Calculated properties

surface reaction RuF5* + Si* ⟶ RuF4* + SiF* on the Ru(0001) slab by optB88-vdW//rev-vdW-DF2 (remark: this method puts whole depositions too far uphill) => reaction energy with each species adsorbed separately -1.66 eV
Mo(321) surface reaction H* + AlI* → HI* + Al* by RPBE//rev-vdW-DF2 (remark: this method puts whole depositions too far uphill) => reaction energy with each species adsorbed separately 2.17 eV
methylated amorphous SiO2 (a model of SiOCH), with 2.8 Si-CH3 and 1.4 OH per nm², reaction O-H* + Ru(EtCp)(dmpd) → O-Ru(EtCp)* + Hdmpd (Ru(EtCp)(dmpd) = (2,4-dimethylpentadienyl)(ethylcyclopentadienyl)ruthenium), 1.45 nm² cell by ωB97M-V//r2SCAN+rVV10 (remark: not checked against measurements; one patch of a glass that a learned potential made; the slab may have a lower form) => energy change of reaction from isolated reactants to adsorbed products -0.62 eV, energy of the separated products relative to the separated reactants 1.09 eV, by-product desorption energy 1.71 eV